Relaxed structures from a DFT study of these cases:
- an O vacancy with added NH near the interface of amorphous HfO2 on monolayer WS2
- an O vacancy near the interface of amorphous HfO2 on monolayer WS2

They can include metastable forms and reference structures, such as a clean host or a free molecule. Learned potentials proposed many of the starting structures, and made any amorphous part.

A periodic cell (H9Hf46NO95S32W16, charge +4), relaxed in r2SCAN+rVV10:
199
Lattice="12.6808 0 0 0 10.9819 0 0 0 19.6542" pbc="T T T"
S 7.996 1.454 1.535
S 9.62 4.177 1.537
S 7.995 6.944 1.536
S 11.212 6.94 1.514
S 0.131 9.726 1.547
S 9.616 9.705 1.525
S 4.826 1.476 1.621
S 11.224 1.451 1.553
S 0.13 4.195 1.563
S 6.404 4.208 1.571
S 1.705 6.956 1.585
S 4.824 6.975 1.618
S 3.284 9.711 1.586
S 6.417 9.711 1.579
S 1.706 1.474 1.69
S 3.258 4.207 1.651
W 6.442 0.547 3.146
W 9.607 0.55 3.086
W 8.013 3.286 3.095
W 11.223 3.297 3.116
W 0.096 6.03 3.121
W 6.431 6.046 3.131
W 9.607 6.032 3.07
W 1.713 8.795 3.138
W 8.02 8.777 3.097
W 11.22 8.78 3.074
W 0.073 0.527 3.164
W 3.289 0.512 3.217
W 1.654 3.328 3.224
W 4.87 3.304 3.187
W 3.267 6.053 3.188
W 4.857 8.796 3.171
S 11.164 6.947 4.618
S 9.628 9.677 4.609
S 4.89 1.46 4.749
S 8.037 1.473 4.671
S 11.158 1.461 4.664
S 0.053 4.239 4.735
S 6.483 4.225 4.695
S 9.61 4.209 4.652
S 1.658 6.97 4.713
S 4.877 6.962 4.734
S 8.044 6.953 4.663
S 0.097 9.673 4.671
S 6.474 9.697 4.709
S 1.81 1.495 4.816
S 3.285 4.238 4.773
S 3.269 9.662 4.759
N 1.882 1.541 6.349
H 8.961 10.055 6.711
H 11.048 7.392 7.113
H 4.821 2.817 7.211
H 8.941 3.353 7.166
O 11.719 10.631 7.153
O 11.877 2.586 7.316
O 11.97 7.502 7.375
O 8.986 10.757 7.369
O 5.303 3.608 7.516
H 6.312 5.31 7.522
Hf 10.581 1.165 7.583
O 1.516 4.88 7.608
O 3.326 6.776 7.552
O 4.149 9.882 7.805
O 8.873 2.769 7.94
O 5.848 6.041 7.95
O 1.734 9.88 7.943
Hf 3.628 4.907 8.119
O 5.137 1.1 8.196
Hf 3.003 0.65 8.287
Hf 0.877 2.986 8.266
O 2.961 2.831 8.404
O 10.964 4.992 8.423
Hf 12.492 9.318 8.372
O 7.406 8.89 8.478
Hf 0.024 5.901 8.603
Hf 3.045 8.355 8.617
Hf 6.668 2.468 8.759
Hf 5.845 10.167 8.832
O 1.093 7.634 9.061
O 1.019 1.232 9.206
O 7.411 0.61 9.259
Hf 6.999 6.986 9.347
O 8.917 6.38 9.4
O 10.567 8.766 9.399
Hf 8.963 9.972 9.42
O 10.397 0.619 9.456
O 7.328 4.364 9.531
Hf 9.502 4.367 9.635
O 5.112 8.106 9.559
O 0.613 4.171 9.904
O 3.611 5.261 10.091
O 3.071 0.152 10.235
O 0.249 9.801 10.311
O 5.825 2.482 10.532
O 12.131 6.499 10.514
O 11.032 3.153 10.573
O 2.867 8.241 10.729
O 5.674 10.544 10.768
O 8.431 2.596 10.914
O 8.283 8.461 10.852
Hf 10.078 7.302 10.954
Hf 1.039 0.547 11.124
O 6.295 6.194 11.112
Hf 0.683 8.043 11.198
Hf 10.204 1.524 11.32
Hf 4.395 6.961 11.267
O 8.759 10.866 11.319
O 10.144 5.3 11.368
Hf 6.986 1.006 11.486
Hf 6.704 4.119 11.585
Hf 2.833 3.983 11.656
Hf 12.105 4.624 11.655
Hf 3.924 10.191 11.852
O 1.765 2.298 12.049
O 1.42 5.357 12.008
O 11.473 8.281 12.116
O 11.964 0.783 12.201
O 4.786 4.166 12.359
O 5.045 8.546 12.445
O 1.923 10.24 12.418
Hf 8.154 9.251 12.785
O 4.456 0.629 13.02
O 6.776 2.4 13.036
O 8.075 4.651 13.023
O 9.174 7.357 12.995
O 1.385 7.874 13.018
O 3.618 6.485 13.089
O 7.013 10.822 13.21
O 9.68 1.674 13.276
O 12.219 3.538 13.366
O 12.072 6.123 13.622
O 9.835 9.809 13.555
O 2.692 3.997 13.726
Hf 1.667 6.075 14.021
Hf 10.946 7.923 14.097
Hf 11.056 0.349 14.159
Hf 1.222 2.55 14.187
O 5.908 5.921 14.2
Hf 8.435 3.004 14.308
Hf 4.899 7.702 14.329
Hf 7.942 6.265 14.405
O 7.05 8.283 14.379
Hf 1.506 9.452 14.373
Hf 5.792 0.869 14.484
Hf 4.567 4.44 14.529
O 12.149 9.58 14.545
O 1.633 0.535 14.664
O 3.464 9.098 14.81
O 9.878 6.143 15.144
O 4.683 2.465 15.181
Hf 11.458 4.769 15.177
O 0.837 4.553 15.331
O 12.347 1.74 15.372
O 1.277 7.541 15.37
O 7.415 1.77 15.545
O 10.091 3.248 15.461
O 7.688 4.51 15.521
O 3.353 5.849 15.467
O 5.595 10.301 15.712
O 10.079 0.536 15.835
O 9.824 8.694 15.893
O 2.153 2.585 16.127
O 11.878 6.585 16.352
O 5.13 7.787 16.354
O 7.744 6.92 16.485
O 5.178 4.494 16.629
Hf 6.971 8.88 16.605
O 1.549 9.663 16.631
Hf 1.175 0.707 16.742
Hf 3.793 9.498 16.848
Hf 11.116 2.082 17.067
Hf 4.126 2.431 17.149
Hf 10.063 7.095 17.12
O 11.715 4.098 17.172
Hf 0.717 7.734 17.245
O 7.975 10.509 17.176
O 3.234 0.519 17.338
Hf 1.116 3.981 17.314
O 11.969 0.108 17.43
Hf 7.1 5.063 17.351
Hf 10.152 10.167 17.384
Hf 7.649 1.542 17.519
Hf 3.695 5.989 17.46
O 2.965 7.91 17.824
O 1.508 5.929 17.853
O 5.71 1.57 17.97
O 0.437 2.208 18.042
O 11.503 8.435 17.966
O 3.136 3.995 18.078
O 9.649 1.255 18.233
O 7.747 3.43 18.157
O 5.551 9.382 18.178
O 9.062 5.662 18.268
O 8.851 8.5 18.282
O 5.563 6.108 18.537
H 9.442 4.845 18.614
H 5.755 10.248 18.566
H 5.721 6.983 18.918
H 8.728 8.256 19.205

A periodic cell (H9Hf46NO95S32W16, charge +2), relaxed in r2SCAN+rVV10:
199
Lattice="12.6808 0 0 0 10.9819 0 0 0 19.6542" pbc="T T T"
S 11.257 6.984 1.544
S 9.664 9.759 1.548
S 8.037 1.511 1.57
S 11.281 1.503 1.621
S 0.176 4.23 1.628
S 9.668 4.227 1.568
S 6.447 4.257 1.606
S 1.745 6.999 1.618
S 8.035 7 1.561
S 0.186 9.784 1.603
S 3.316 9.777 1.644
S 6.451 9.771 1.61
S 1.74 1.525 1.739
S 4.866 1.53 1.657
S 3.306 4.259 1.685
S 4.862 7.032 1.655
W 9.641 0.598 3.119
W 8.066 3.346 3.13
W 9.64 6.082 3.099
W 8.062 8.834 3.122
W 11.259 8.826 3.102
W 6.479 0.609 3.181
W 11.24 3.341 3.171
W 4.903 3.354 3.224
W 0.142 6.079 3.155
W 3.31 6.1 3.225
W 6.477 6.098 3.162
W 1.732 8.83 3.181
W 4.894 8.851 3.205
W 0.144 0.581 3.253
W 3.329 0.597 3.263
W 1.734 3.365 3.274
S 11.198 6.997 4.643
S 9.67 9.722 4.638
S 8.08 1.528 4.705
S 11.173 1.504 4.723
S 6.528 4.28 4.727
S 9.639 4.275 4.698
S 8.083 7.012 4.692
S 0.135 9.691 4.731
S 6.513 9.751 4.739
S 4.931 1.519 4.786
S 0.098 4.283 4.762
S 3.337 4.289 4.82
S 1.696 7.005 4.754
S 4.92 7.017 4.762
S 3.302 9.723 4.78
S 1.781 1.534 4.891
N 1.978 1.642 6.448
H 8.919 10.079 6.687
H 11.126 7.365 7.012
H 4.839 2.835 7.09
H 8.897 3.339 7.143
O 11.713 10.637 7.203
O 11.842 2.622 7.378
H 6.309 5.345 7.443
O 12.008 7.478 7.388
O 8.969 10.753 7.374
O 5.285 3.602 7.492
Hf 10.573 1.173 7.555
O 1.542 4.846 7.602
O 3.33 6.762 7.564
O 4.141 9.869 7.813
O 8.841 2.78 7.937
O 5.86 6.043 7.935
O 1.735 9.842 7.945
Hf 3.615 4.879 8.121
Hf 2.993 0.647 8.236
O 5.123 1.091 8.175
Hf 0.924 2.931 8.193
O 10.939 5.015 8.425
Hf 12.502 9.295 8.355
O 7.39 8.888 8.471
Hf 0.032 5.856 8.6
Hf 3.045 8.333 8.626
Hf 6.637 2.461 8.734
O 2.986 2.872 8.682
Hf 5.834 10.168 8.822
O 1.107 7.585 9.083
O 0.989 1.199 9.19
O 7.39 0.613 9.253
Hf 6.98 6.99 9.335
O 10.348 0.632 9.441
O 8.89 6.369 9.393
O 10.55 8.754 9.393
Hf 8.959 9.97 9.399
O 7.304 4.347 9.528
Hf 9.485 4.36 9.608
O 5.104 8.094 9.57
O 0.601 4.151 9.881
O 3.596 5.312 10.084
O 3.041 0.125 10.221
O 0.233 9.765 10.302
O 5.808 2.47 10.518
O 12.113 6.481 10.502
O 11.007 3.144 10.558
O 2.869 8.232 10.749
O 8.269 8.453 10.842
O 5.656 10.543 10.757
O 8.411 2.587 10.925
Hf 10.063 7.29 10.931
Hf 1.029 0.522 11.09
O 6.295 6.189 11.109
Hf 0.677 8.013 11.184
Hf 10.187 1.514 11.301
Hf 4.389 6.934 11.278
O 8.74 10.854 11.308
O 10.127 5.288 11.352
Hf 6.973 1 11.468
Hf 2.795 3.949 11.552
Hf 6.685 4.109 11.562
Hf 12.09 4.606 11.616
Hf 3.896 10.165 11.821
O 1.727 2.27 12.022
O 1.417 5.347 11.974
O 11.459 8.258 12.104
O 11.94 0.762 12.178
O 4.745 4.187 12.297
O 5.055 8.545 12.435
O 1.901 10.214 12.408
Hf 8.137 9.239 12.767
O 4.425 0.59 13.019
O 6.738 2.392 13.025
O 8.055 4.636 13.009
O 9.155 7.341 12.98
O 1.369 7.848 13.009
O 3.615 6.501 13.119
O 7.001 10.815 13.197
O 9.66 1.654 13.265
O 12.203 3.526 13.335
O 9.82 9.789 13.534
O 12.063 6.109 13.616
O 2.671 3.974 13.66
Hf 1.654 6.048 14
Hf 11.046 0.331 14.134
Hf 1.207 2.536 14.147
Hf 10.928 7.904 14.076
O 5.89 5.912 14.188
Hf 8.412 2.984 14.289
Hf 4.91 7.717 14.316
Hf 7.928 6.246 14.392
O 7.049 8.268 14.374
Hf 1.49 9.427 14.355
Hf 5.766 0.843 14.467
Hf 4.533 4.431 14.487
O 12.133 9.559 14.525
O 1.614 0.513 14.639
O 3.443 9.072 14.805
O 4.665 2.456 15.143
O 9.866 6.127 15.127
Hf 11.442 4.747 15.158
O 12.329 1.724 15.338
O 0.82 4.523 15.302
O 10.072 3.23 15.437
O 1.257 7.512 15.358
O 7.399 1.746 15.525
O 7.678 4.493 15.504
O 3.301 5.774 15.47
O 5.581 10.257 15.681
O 10.066 0.512 15.809
O 9.818 8.67 15.874
O 2.144 2.567 16.091
O 5.11 7.756 16.346
O 11.865 6.543 16.358
O 7.732 6.898 16.475
O 5.167 4.472 16.596
Hf 6.951 8.851 16.617
O 1.534 9.641 16.615
Hf 1.166 0.688 16.71
Hf 3.774 9.472 16.84
Hf 11.105 2.055 17.042
Hf 4.115 2.421 17.115
O 11.705 4.066 17.145
Hf 10.053 7.077 17.111
O 7.962 10.483 17.144
Hf 0.707 7.706 17.235
O 3.225 0.501 17.297
Hf 1.105 3.955 17.289
Hf 7.088 5.036 17.34
O 11.96 0.086 17.392
Hf 3.679 5.958 17.45
Hf 10.145 10.147 17.367
Hf 7.637 1.515 17.5
O 1.495 5.899 17.835
O 2.941 7.882 17.798
O 5.695 1.55 17.923
O 11.493 8.421 17.936
O 0.428 2.181 18.004
O 7.748 3.4 18.119
O 3.12 3.965 18.055
O 9.64 1.222 18.201
O 9.043 5.643 18.248
O 5.527 9.367 18.163
O 8.845 8.488 18.272
O 5.54 6.031 18.526
H 5.724 10.211 18.596
H 9.422 4.859 18.665
H 5.684 6.792 19.104
H 8.735 8.267 19.204

A periodic cell (H9Hf46NO95S32W16), relaxed in r2SCAN+rVV10:
199
Lattice="12.6808 0 0 0 10.9819 0 0 0 19.6542" pbc="T T T"
S 12.451 9.694 1.447
S 1.339 1.449 1.494
S 4.495 1.457 1.496
S 7.663 1.452 1.472
S 10.855 1.457 1.496
S 2.916 4.196 1.515
S 6.079 4.193 1.487
S 9.269 4.176 1.487
S 12.442 4.182 1.485
S 1.344 6.937 1.475
S 7.663 6.935 1.468
S 10.851 6.921 1.45
S 4.489 6.957 1.511
S 2.935 9.698 1.482
S 6.083 9.699 1.504
S 9.266 9.709 1.473
W 9.252 0.543 3.037
W 12.431 0.518 3.046
W 7.671 3.281 3.041
W 6.088 6.029 3.049
W 9.256 6.023 3.023
W 12.437 6.022 3.035
W 1.342 8.769 3.029
W 7.673 8.766 3.031
W 10.867 8.761 3
W 2.919 0.534 3.061
W 6.088 0.54 3.058
W 1.333 3.277 3.07
W 4.507 3.283 3.066
W 10.854 3.284 3.062
W 2.919 6.035 3.064
W 4.506 8.779 3.066
S 1.309 1.426 4.611
S 4.508 1.448 4.627
S 10.827 1.437 4.612
S 7.673 1.456 4.613
S 2.927 4.213 4.63
S 6.099 4.204 4.616
S 9.255 4.205 4.608
S 12.431 4.211 4.624
S 1.33 6.949 4.613
S 4.513 6.946 4.628
S 7.682 6.944 4.597
S 10.836 6.939 4.57
S 2.912 9.681 4.62
S 6.106 9.686 4.624
S 9.278 9.66 4.551
S 12.437 9.656 4.577
H 2.617 2.37 6.348
H 8.988 10.061 6.713
H 11.193 7.495 6.999
H 8.958 3.405 7.188
O 11.825 10.645 7.246
O 12.013 2.54 7.333
N 2.662 2.364 7.361
H 6.232 5.409 7.444
O 12.081 7.547 7.373
O 9.084 10.759 7.371
O 6.708 6.256 7.535
Hf 10.654 1.177 7.561
O 1.453 4.799 7.649
O 3.576 6.5 7.693
O 5.332 3.847 7.829
O 8.886 2.784 7.934
O 4.272 9.78 7.852
O 1.883 9.807 7.955
O 5.173 1.057 8.291
Hf 3.505 4.53 8.265
Hf 3.101 0.548 8.372
Hf 0.909 2.899 8.439
O 10.964 4.964 8.363
Hf 12.639 9.319 8.413
O 7.544 8.919 8.511
Hf 0.033 5.864 8.591
Hf 3.221 8.163 8.613
Hf 6.588 2.567 8.685
Hf 5.957 10.155 8.873
O 1.241 7.55 9.067
O 7.48 0.631 9.288
O 1.017 1.097 9.282
Hf 7.169 6.964 9.27
O 10.681 8.829 9.443
Hf 9.067 10.023 9.439
O 10.437 0.702 9.459
O 9.095 6.423 9.457
O 7.454 4.411 9.589
O 5.266 8.032 9.563
O 2.895 3.132 9.713
Hf 9.581 4.387 9.655
O 0.522 4.291 9.938
O 3.692 5.464 10.194
O 3.146 0.194 10.352
O 0.399 9.728 10.372
O 5.933 2.517 10.547
O 12.168 6.557 10.503
O 11.101 3.171 10.615
O 3.026 8.271 10.745
O 5.752 10.534 10.803
O 8.416 8.52 10.891
O 8.533 2.634 11.024
Hf 10.189 7.345 10.978
O 6.46 6.193 11.129
Hf 1.146 0.534 11.204
Hf 0.847 7.972 11.197
Hf 10.287 1.546 11.35
Hf 4.571 6.935 11.283
Hf 7.08 1.033 11.448
O 10.227 5.327 11.413
O 8.86 10.905 11.351
Hf 2.953 3.98 11.522
Hf 6.827 4.136 11.591
Hf 12.171 4.671 11.691
Hf 4.007 10.161 11.886
O 1.488 5.375 12.023
O 1.755 2.282 12.149
O 12.021 0.743 12.23
O 11.611 8.277 12.174
O 4.892 4.184 12.357
O 5.182 8.565 12.507
O 2.025 10.211 12.491
Hf 8.242 9.271 12.799
O 9.265 7.372 13.029
O 4.502 0.602 13.085
O 6.855 2.397 13.069
O 8.183 4.653 13.067
O 3.737 6.495 13.134
O 1.503 7.858 13.051
O 7.095 10.839 13.201
O 9.788 1.68 13.33
O 12.269 3.556 13.418
O 9.928 9.815 13.573
O 2.778 3.993 13.748
O 12.163 6.13 13.668
Hf 1.781 6.051 14.016
Hf 11.043 7.922 14.101
Hf 11.159 0.344 14.173
Hf 1.305 2.575 14.18
O 6.011 5.927 14.226
Hf 8.52 2.995 14.32
Hf 4.992 7.702 14.347
Hf 8.039 6.266 14.422
O 7.16 8.294 14.416
Hf 1.59 9.432 14.403
Hf 5.88 0.871 14.474
Hf 4.639 4.436 14.488
O 12.235 9.569 14.598
O 1.699 0.522 14.697
O 3.545 9.082 14.855
O 4.778 2.476 15.181
Hf 11.548 4.76 15.199
O 9.975 6.142 15.169
O 12.426 1.737 15.393
O 0.928 4.553 15.359
O 1.356 7.519 15.399
O 10.168 3.249 15.505
O 7.79 4.507 15.545
O 3.448 5.845 15.49
O 7.506 1.768 15.574
O 5.694 10.296 15.71
O 10.165 0.521 15.851
O 9.894 8.692 15.914
O 2.248 2.573 16.151
O 11.97 6.552 16.415
O 5.232 7.785 16.378
O 7.835 6.911 16.503
O 5.272 4.486 16.64
Hf 7.069 8.874 16.601
O 1.632 9.654 16.67
Hf 1.262 0.701 16.75
Hf 3.888 9.495 16.867
Hf 11.202 2.077 17.077
Hf 4.217 2.437 17.14
Hf 10.152 7.09 17.136
O 11.81 4.083 17.195
O 8.059 10.505 17.207
O 3.327 0.512 17.339
Hf 1.211 3.97 17.326
Hf 0.813 7.718 17.267
Hf 7.183 5.055 17.359
Hf 10.238 10.163 17.394
O 12.052 0.107 17.455
Hf 7.726 1.538 17.542
Hf 3.793 5.981 17.468
O 3.059 7.901 17.831
O 1.613 5.914 17.872
O 5.784 1.556 17.971
O 11.588 8.442 17.966
O 0.527 2.202 18.051
O 3.235 3.989 18.081
O 9.725 1.262 18.235
O 7.81 3.424 18.18
O 5.644 9.393 18.171
O 9.154 5.643 18.261
O 8.935 8.481 18.287
O 5.66 6.109 18.537
H 9.53 4.844 18.649
H 5.846 10.254 18.567
H 5.819 6.958 18.969
H 8.799 8.279 19.218

A periodic cell (H9Hf46NO95S32W16, charge +1, net moment 1 μB), relaxed in r2SCAN+rVV10:
199
Lattice="12.6808 0 0 0 10.9819 0 0 0 19.6542" pbc="T T T"
S 1.495 1.503 1.539
S 4.637 1.508 1.536
S 7.803 1.497 1.489
S 11.015 1.499 1.515
S 6.219 4.239 1.515
S 9.42 4.216 1.499
S 12.6 4.224 1.515
S 1.498 6.982 1.506
S 4.631 7.01 1.547
S 7.803 6.98 1.482
S 11.005 6.965 1.463
S 12.611 9.749 1.475
S 3.084 9.752 1.519
S 6.225 9.751 1.525
S 9.418 9.752 1.475
S 3.066 4.244 1.558
W 9.401 0.586 3.044
W 9.403 6.067 3.031
W 7.823 8.815 3.042
W 11.016 8.81 3.011
W 3.067 0.586 3.107
W 6.236 0.589 3.085
W 12.588 0.57 3.085
W 1.485 3.326 3.116
W 4.655 3.332 3.107
W 7.823 3.327 3.056
W 11.002 3.328 3.081
W 3.067 6.081 3.105
W 6.236 6.079 3.072
W 12.586 6.067 3.058
W 1.493 8.816 3.06
W 4.655 8.831 3.098
S 7.829 1.503 4.629
S 10.964 1.479 4.629
S 6.261 4.255 4.636
S 9.404 4.253 4.623
S 1.47 6.995 4.644
S 7.837 6.995 4.611
S 10.975 6.987 4.575
S 6.263 9.733 4.647
S 9.43 9.707 4.56
S 12.582 9.699 4.601
S 1.473 1.487 4.675
S 4.66 1.496 4.667
S 3.075 4.257 4.681
S 12.568 4.26 4.651
S 4.667 6.996 4.658
S 3.059 9.725 4.655
H 8.965 10.06 6.71
H 11.188 7.468 6.947
H 4.731 2.923 7.2
H 8.956 3.354 7.2
H 6.306 5.42 7.214
O 11.812 10.61 7.248
O 12.013 2.521 7.34
N 2.716 2.399 7.395
O 12.048 7.51 7.382
O 9.069 10.742 7.383
O 6.629 6.268 7.53
Hf 10.657 1.148 7.56
O 5.242 3.643 7.644
O 3.558 6.55 7.628
O 1.439 4.818 7.669
O 4.239 9.768 7.85
O 8.898 2.743 7.955
O 1.85 9.78 7.962
Hf 3.404 4.647 8.219
O 5.174 1.038 8.274
Hf 3.063 0.51 8.36
Hf 0.907 2.875 8.44
O 10.914 4.928 8.375
Hf 12.599 9.278 8.42
O 7.515 8.905 8.504
Hf 12.645 5.843 8.603
Hf 3.177 8.174 8.625
Hf 6.673 2.447 8.756
Hf 5.926 10.125 8.868
O 1.207 7.515 9.068
O 7.468 0.611 9.284
O 1.012 1.07 9.266
Hf 7.122 6.966 9.26
O 10.649 8.787 9.443
Hf 9.052 9.989 9.44
O 10.425 0.661 9.46
O 7.36 4.343 9.53
O 9.025 6.372 9.472
O 2.896 3.136 9.618
O 5.228 8.031 9.558
Hf 9.528 4.351 9.661
O 0.505 4.248 9.943
O 3.622 5.48 10.129
O 3.139 0.163 10.328
O 0.375 9.694 10.374
O 12.115 6.519 10.493
O 5.893 2.461 10.553
O 11.055 3.148 10.611
O 2.991 8.252 10.749
O 5.753 10.504 10.801
O 8.376 8.49 10.885
O 8.479 2.602 10.976
Hf 10.14 7.308 10.992
O 6.413 6.163 11.09
Hf 1.115 0.499 11.199
Hf 0.802 7.926 11.201
Hf 10.256 1.515 11.342
Hf 4.528 6.914 11.289
O 8.818 10.879 11.346
O 10.184 5.293 11.418
Hf 7.041 1 11.502
Hf 2.881 3.963 11.485
Hf 6.766 4.113 11.581
Hf 12.129 4.642 11.694
Hf 3.993 10.142 11.88
O 1.453 5.386 11.993
O 1.728 2.273 12.106
O 11.993 0.724 12.215
O 11.573 8.241 12.164
O 4.822 4.195 12.294
O 5.162 8.538 12.49
O 2.021 10.217 12.49
Hf 8.21 9.243 12.804
O 4.531 0.592 13.046
O 8.131 4.634 13.043
O 9.23 7.349 13.025
O 1.464 7.856 13.045
O 6.809 2.396 13.067
O 3.693 6.493 13.128
O 7.095 10.827 13.245
O 9.743 1.661 13.31
O 12.242 3.528 13.402
O 12.13 6.103 13.645
O 9.902 9.789 13.561
O 2.737 3.982 13.706
Hf 1.742 6.04 14.009
Hf 11.014 7.902 14.109
Hf 11.122 0.327 14.173
Hf 1.277 2.556 14.173
O 5.968 5.901 14.195
Hf 8.485 2.985 14.318
Hf 4.962 7.688 14.347
Hf 7.999 6.245 14.416
O 7.122 8.268 14.412
Hf 1.565 9.424 14.401
Hf 5.85 0.852 14.504
Hf 4.595 4.42 14.477
O 12.206 9.556 14.585
O 1.674 0.515 14.685
O 3.522 9.077 14.842
O 4.731 2.457 15.165
Hf 11.514 4.744 15.191
O 9.936 6.119 15.157
O 0.895 4.537 15.343
O 12.394 1.723 15.381
O 1.337 7.507 15.388
O 10.137 3.231 15.488
O 7.751 4.491 15.532
O 3.408 5.815 15.475
O 7.474 1.755 15.569
O 5.656 10.272 15.722
O 10.13 0.506 15.844
O 9.859 8.674 15.906
O 2.213 2.566 16.137
O 11.932 6.563 16.369
O 5.193 7.758 16.373
O 7.798 6.889 16.495
O 5.235 4.468 16.618
Hf 7.036 8.85 16.619
Hf 1.231 0.692 16.744
O 1.603 9.643 16.655
Hf 3.857 9.482 16.867
Hf 11.17 2.062 17.073
Hf 4.181 2.432 17.135
Hf 10.116 7.075 17.129
O 11.773 4.078 17.182
O 8.026 10.489 17.193
O 3.294 0.502 17.329
Hf 1.175 3.961 17.319
Hf 0.777 7.711 17.256
O 12.022 0.09 17.437
Hf 7.15 5.035 17.356
Hf 10.205 10.148 17.396
Hf 7.698 1.52 17.543
Hf 3.757 5.969 17.459
O 3.022 7.887 17.823
O 1.568 5.907 17.854
O 5.753 1.554 17.954
O 0.488 2.19 18.038
O 11.55 8.423 17.96
O 3.195 3.982 18.073
O 9.701 1.236 18.231
O 7.797 3.407 18.164
O 5.609 9.354 18.18
O 9.113 5.635 18.257
O 8.891 8.469 18.279
O 5.619 6.066 18.532
H 5.815 10.198 18.609
H 9.489 4.846 18.666
H 5.774 6.887 19.018
H 8.753 8.249 19.207
